Calculated properties

crystal, space group, theory, result, measured
AlCr2Ga2La3O12, I-42d, r²SCAN, density 5.82 g/cm^3; E_compound − E_competing phases 32 meV per atom; crystal binding energy relative to isolated atoms 6.09 eV/atom, -
CRe6Ru, P-6m2, r²SCAN, density 19.09 g/cm^3; E_compound − E_competing phases 24 meV per atom; crystal binding energy relative to isolated atoms 7.43 eV/atom; D(E_F) 0.56 per eV per atom, -
Ti2AlGe3, Amm2, r²SCAN, density 5.96 g/cm^3; E_compound − E_competing phases -7 meV per atom; crystal binding energy relative to isolated atoms 4.57 eV/atom; D(E_F) 0.30 per eV per atom, -
Ba2O6SbSn, Fm-3m, r²SCAN, density 6.90 g/cm^3; E_compound − E_competing phases 57 meV per atom; crystal binding energy relative to isolated atoms 5.00 eV/atom; D(E_F) 0.08 per eV per atom, -
BiC4F3K4O12SeSr3, Pmm2, rev-vdW-DF2, density 3.47 g/cm^3; E_compound − E_competing phases 60 meV per atom, -
HfN4Zr2, R-3m, r²SCAN, density 8.09 g/cm^3; E_compound − E_competing phases 67 meV per atom; crystal binding energy relative to isolated atoms 7.03 eV/atom, -
Rb3BaBi4O12, P4/mmm, r2SCAN+rVV10, density 7.74 g/cm^3; E_compound − E_competing phases 2 meV per atom; crystal binding energy relative to isolated atoms 3.97 eV/atom; D(E_F) 0.05 per eV per atom, -
H4LiPd2, Cmcm, r²SCAN, density 6.44 g/cm^3; E_compound − E_competing phases 36 meV per atom; crystal binding energy relative to isolated atoms 2.95 eV/atom; D(E_F) 0.08 per eV per atom, -
BaGeSi, Pnma, r²SCAN, density 4.37 g/cm^3; E_compound − E_competing phases 12 meV per atom; crystal binding energy relative to isolated atoms 4.06 eV/atom, -
LiAl3V2S8, Imm2, r²SCAN, density 2.94 g/cm^3; E_compound − E_competing phases 35 meV per atom; crystal binding energy relative to isolated atoms 4.50 eV/atom, -
CaDyTiTaO4N2, Pc, r²SCAN, density 7.35 g/cm^3; E_compound − E_competing phases 45 meV per atom, -
Ca4O9Ta2, P-3c1, r²SCAN, density 5.49 g/cm^3; E_compound − E_competing phases 16 meV per atom; crystal binding energy relative to isolated atoms 6.63 eV/atom, -
BaCaMgTe3, Cmcm, r²SCAN, density 4.63 g/cm^3; E_compound − E_competing phases 30 meV per atom; crystal binding energy relative to isolated atoms 3.78 eV/atom, -
Mg2HfTi2C2O3, R-3m, r²SCAN, density 6.34 g/cm^3; E_compound − E_competing phases 64 meV per atom; crystal binding energy relative to isolated atoms 6.43 eV/atom; D(E_F) 0.19 per eV per atom, -
Hg2O5Re, P-1, r²SCAN, density 7.20 g/cm^3; E_compound − E_competing phases 18 meV per atom; crystal binding energy relative to isolated atoms 4.00 eV/atom, -
BaW6O12, R-3, r²SCAN, density 9.92 g/cm^3; E_compound − E_competing phases 0 meV per atom; crystal binding energy relative to isolated atoms 6.65 eV/atom, -
BaCuKRb, P-3m1, r²SCAN, density 2.37 g/cm^3; E_compound − E_competing phases 21 meV per atom; crystal binding energy relative to isolated atoms 1.88 eV/atom; D(E_F) 0.76 per eV per atom, -
PSn, Pnnm, r2SCAN+rVV10, density 5.39 g/cm^3; E_compound − E_competing phases 91 meV per atom; crystal binding energy relative to isolated atoms 3.46 eV/atom; D(E_F) 0.19 per eV per atom, PSn (hexagonal): density = 4.98 g/cm³ (298 K)
rutile-type O2Te, -, r²SCAN, density 6.10 g/cm^3; crystal binding energy relative to isolated atoms 3.37 eV/atom; D(E_F) 0.026 per eV per atom, "O2Te (P41212): density = 5.9 g/cm³, cohesive energy = 241.8 kcal/mol"
CuGaSe4Zn2, I-4, r²SCAN, density 5.41 g/cm^3; E_compound − E_competing phases 6 meV per atom; crystal binding energy relative to isolated atoms 3.18 eV/atom, -
AlVO4, Imma, r²SCAN, density 4.12 g/cm^3; E_compound − E_competing phases 53 meV per atom; crystal binding energy relative to isolated atoms 6.06 eV/atom, -
Co2Ni, Pnma, r²SCAN, density 9.18 g/cm^3; E_compound − E_competing phases 22 meV per atom; crystal binding energy relative to isolated atoms 4.67 eV/atom; D(E_F) 0.83 per eV per atom, -
AsP, Pnma, r2SCAN+D4, density 4.06 g/cm^3; E_compound − E_competing phases 41 meV per atom, -
B2Cu2Pt4S10Si, P222_1, r²SCAN, density 6.54 g/cm^3; E_compound − E_competing phases 32 meV per atom; crystal binding energy relative to isolated atoms 4.57 eV/atom, -
NdCrBeB3, Cmmm, r²SCAN, density 5.75 g/cm^3; E_compound − E_competing phases 131 meV per atom; D(E_F) 0.07 per eV per atom, -
AlHf2NSi2Zr3, C2/c, r²SCAN, density 7.84 g/cm^3; E_compound − E_competing phases 59 meV per atom; crystal binding energy relative to isolated atoms 6.28 eV/atom; D(E_F) 0.35 per eV per atom, -
Na2BeSe2, Ibam, r2SCAN+rVV10, density 3.41 g/cm^3; E_compound − E_competing phases -21 meV per atom; crystal binding energy relative to isolated atoms 3.46 eV/atom, -
Bi2S4Sn, Pnma, r²SCAN, density 6.04 g/cm^3; E_compound − E_competing phases 21 meV per atom; crystal binding energy relative to isolated atoms 3.21 eV/atom, -
GeLi3MgP3, C222_1, r²SCAN, density 2.42 g/cm^3; E_compound − E_competing phases 89 meV per atom; crystal binding energy relative to isolated atoms 3.12 eV/atom, -
Cr3NV, P4/nmm, r²SCAN, density 6.60 g/cm^3; crystal binding energy relative to isolated atoms 4.48 eV/atom; D(E_F) 0.459 per eV per atom, -
As2S2Te, P2_1, r2SCAN+rVV10, density 4.28 g/cm^3; E_compound − E_competing phases 22 meV per atom; crystal binding energy relative to isolated atoms 3.06 eV/atom, -
Bi3Ge3S3Se9Y, R3c, r²SCAN, density 5.97 g/cm^3; E_compound − E_competing phases 63 meV per atom; crystal binding energy relative to isolated atoms 3.44 eV/atom, -